{"compound": "A15 Mo3Ga", "space_group": "Pm-3n", "system": "(110) surface, ending in Mo over Mo and Mo", "method": "r2SCAN meta-GGA", "work function φ [eV]": 3.9}
{"compound": "Ti2S3", "space_group": "R-3", "system": "(11-23) surface, ending in half a plane of Ti over 3 S", "method": "r2SCAN meta-GGA", "work function φ [eV]": 4.7}
{"compound": "beryllium", "space_group": "No. 194", "system": "(10-10) slab, Be-terminated, with Be beneath", "method": "r2SCAN meta-GGA", "work function φ [eV]": 4.5, "experiment": "Be (hcp, P63/mmc): work function 4.98 eV"}
{"compound": "Ni4ZnO8", "space_group": "No. 166", "system": "(0001) slab, terminated by 4 O, with 4 Ni beneath", "method": "r2SCAN meta-GGA", "work function φ [eV]": 7.3}
{"compound": "AuCo2Ge4", "space_group": "No. 166", "system": "(10-14) slab, Au-terminated, with Ge beneath", "method": "r2SCAN meta-GGA", "work function φ [eV]": 4.7}
{"compound": "colusite Cu13Ge3MoS16", "system": "(110) slab, Cu3GeS4-terminated, with Cu4MoS4 beneath", "method": "r2SCAN meta-GGA", "work function φ [eV]": 5.2}
{"compound": "Ru3W", "space_group": "No. 25", "system": "(010) slab, WRu-terminated, with 2 Ru beneath", "method": "r2SCAN meta-GGA", "work function φ [eV]": 5.0}
{"compound": "Ti4C3O", "space_group": "No. 166", "system": "(01-12) slab, terminated by half a layer of Ti, with half a layer of C, half a layer of Ti and CO beneath", "method": "r2SCAN meta-GGA", "work function φ [eV]": 3.6}
{"compound": "L21 AlPd2Sc", "system": "(111) slab, terminated by half a layer of Al, with Pd beneath", "method": "r2SCAN meta-GGA", "work function φ [eV]": 4.5}
{"compound": "α-titanium silicon carbide", "system": "(0001) slab, Ti-terminated, with C beneath", "method": "r2SCAN meta-GGA", "work function φ [eV]": 4.7, "experiment": "Ti3SiC2 (P63/mmc): work function 5.07 eV"}
{"compound": "Ga4Ti2Sc", "space_group": "No. 139", "system": "(110) slab, ScGa2-terminated, with Ga beneath", "method": "r2SCAN meta-GGA", "work function φ [eV]": 4.2}
{"compound": "TmNi2Al3", "space_group": "P6/mmm", "system": "(10-10) surface, ending in Ni over Tm", "method": "r2SCAN meta-GGA", "work function φ [eV]": 3.5}